Simulation summary

VW₂S₄ (space group #12) by r2SCAN -> volume 16.6 Å³/atom
Sc₂IrAg (space group #123) by r2SCAN -> lowest optical phonon at the zone centre (negative if imaginary) 54.09 cm⁻¹